Simulation summary

Calculations on an isolated slab of 5 cation layers cleaved from bulk rutile TiO₂ (P42/mnm) along the (001) plane (bare) with HSE06 on r2SCAN+rVV10 geometries (remark: not checked against measurements) yield a surface energy γ (mean of both faces) of 1.75 J/m² and an unsigned vacuum potential jump ΔV_vac between opposite faces of 0.00 eV.
With r2SCAN on r2SCAN+rVV10 geometries, we obtain for a C atom (in C5H5Ru; bonded to H, 2 C and Ru; one of 5 alike) of the adsorbed product of the step O-H* + RuCp2 → O-Ru(C5H5)* + CpH on hydroxylated α-Al₂O₃(0001) termination with 15.3 μ-OH/nm² (coverage 0.73 per nm²) (remark: the product may have lower forms) an initial-state Bader charge of C (no core hole) of -0.11 e, a Bader charge of C with the core hole (hole charge included) of -1.18 e, a Bader electron gain ΔN of the adsorbate in response to core ionization (overestimates the transferred charge) of 0.22 and a max–min spread in initial-state C 1s chemical shifts among like atoms of 0.28 eV.
With r2SCAN+rVV10, we obtain for polar orthorhombic (Pca21) HfO2 ((011) film at +1% biaxial strain, uniform polarization reversal through the tetragonal structure) (remark: not checked against measurements; the tetragonal structure is no minimum here, so the path may pass by others) a ΔEsw (switching barrier) of 88.9 meV per formula unit, a c-axis spontaneous polarization, half the polarization change on switching of 51.4 μC/cm² and an out-of-plane spontaneous polarization of 35.9 μC/cm².
Calculations on a vacuum-separated ZrO₂ (011) slab containing 8 cation layers and constructed from the monoclinic structure (space group P21/c) (with 1 HCl taken up on each face per 38 Å² cell) with r2SCAN+rVV10 (remark: not checked against measurements; sensitive to the arrangement of H; the k-mesh can miss a band edge) yield an energy from the valence band maximum to the vacuum level (average of both surfaces) of 8.02 eV, a depth of the conduction band minimum below the vacuum level, averaged over both faces of 3.74 eV and a computed E_gap (counting any surface states) of 4.28 eV.
Calculations on the Feᵢ defect in 4H-SiC in P6₃mc (4H polytype, charge 0, spin 1, about C3v symmetry, nucleus: Si with 4 C at 1.84 to 1.88 Å, 3.67 Å from the atom with the most spin) with HSE06 hybrid DFT (remark: the isotropic part lacks core polarization) yield an isotropic HFCC of ²⁹Si of 7.96 MHz and a b(²⁹Si) (A∥ = a + 2b) of -0.09 MHz.
With HISS, we obtain for O interstitial defect in a low-density amorphous InGaZnO₄ network (5.53 g cm⁻³) (at a site where it rests at charge 0 as a peroxide ion, with O bonded to Zn at 2.05 Å, Zn at 2.05 Å, Zn at 2.35 Å, and O bonded to Zn at 2.14 Å, In at 2.20 Å, In at 2.26 Å) (remark: a learned potential made the glass; not checked against measurements, and a related check on crystals missed; a single hole may be bound too weakly; one site in one model) a (0/1-) acceptor level below the conduction band of 1.15 eV, a (1-/2-) double acceptor level below the conduction band of 1.57 eV, a (0/1-) acceptor level above the valence band of 2.29 eV and a (1-/2-) double acceptor level above the valence band of 1.87 eV.
With r2SCAN meta-GGA, we obtain for an O atom (bonded to 1 In, 1 Ga and 2 Zn; 3.04 Å from the defect) at an O vacancy holding two H (charge 0; as two H on metals; the missing O was bonded to 1 In, 1 Ga and 1 Zn; nearest metals Zn at 1.5 Å, Ga at 2.0 Å, In at 2.2 Å, Ga at 2.8 Å and Zn at 3.7 Å) in amorphous In-Ga-Zn oxide (In:Ga:Zn = 2:1:1) (remark: such values missed their lab check; a learned potential made the glass) a ¹⁷O quadrupolar coupling constant C_Q of -2.41 MHz and an asymmetry ηQ of the quadrupole coupling tensor of 0.56.
With rev-vdW-DF2, we obtain for atomic F adsorbed on Al-terminated RuAl(100) a closest F(ads)–Al(surf) contact of 1.71 Å.
Calculations on interstitial H in amorphous In-Zn oxide (In:Zn = 1:5) with r2SCAN meta-GGA (remark: a learned potential made the glass; not checked against measurements; the RPA puts such levels lower in energy) yield a std. dev. over samples of the (+1/-1) CTL (lowest-energy site per charge state, hydride sites only at charge -1) of 0.17 eV.
Calculations on Ru substituting for one Ti atom at a depth of 3.8 Å in Si/Ti-terminated Ti₅Si₃(0001) with r2SCAN+rVV10 on rescaled rev-vdW-DF2 geometries (remark: the same calculation in rev-vdW-DF2 missed its lab check on pure metals; the slab may have a lower magnetic state) yield a formation energy of substitutional Ru on the Ti site (referenced to the elemental solids) of -0.15 eV.
With ωB97M-V without VV10//ωB97X-D3(BJ), we obtain for gaseous GaMe3(OH2) (name: aquatrimethylgallium) (remark: not checked against measurements) a rotationally averaged electronic polarisability in the static limit of 11.6 Å3.
Calculations on the reaction HCOOH* → HCOO* + H* on Mo(110) precovered with 1.7 PhEt per nm² (1.75 nm² cell, PhEt: ethylbenzene) with rev-vdW-DF2 (remark: this method missed its lab check on clean surfaces' barriers; the search may have missed a lower arrangement of the layer; any barrier to entering the layer is left out) yield an apparent activation energy relative to the gas-phase reactant of -1.14 eV.